Calculated properties

RuNi [P4/mmm], -1.5% strain applied along the [100] axis
functional: BLYP
density of states within about 0.2 eV of the Fermi level: 1.327 states/eV per atom
mean Fermi velocity: 3.809 10⁵ m/s

thallium metal [Fm-3m]
functional: LDA+SOC
density of states within about 0.2 eV of the Fermi level: 0.556 states/eV per atom
mean Fermi velocity: 10.76 10⁵ m/s

BiRuO3 [R3c]
functional: r²SCAN
density of states within about 0.2 eV of the Fermi level: 0.637 states/eV per atom

TaTi3Si4 [Pmmm]
functional: GGA-PBE
density of states within about 0.2 eV of the Fermi level: 0.598 states/eV per atom

gamma′-Pt3Al, +3% strain applied along the [110] axis
functional: SCAN
density of states within about 0.2 eV of the Fermi level: 0.555 states/eV per atom
mean Fermi velocity: 3.912 10⁵ m/s

CoNiSi2 [P4/mmm]
functional: r²SCAN
density of states within about 0.2 eV of the Fermi level: 0.481 states/eV per atom
mean Fermi velocity: 4.163 10⁵ m/s

MgPb [Pmma], +2% strain applied along the [010] axis
functional: AM05
density of states within about 0.2 eV of the Fermi level: 0.419 states/eV per atom
mean Fermi velocity: 11.64 10⁵ m/s

Nb3AlN4 [Pm-3m]
functional: revPBE
density of states within about 0.2 eV of the Fermi level: 0.536 states/eV per atom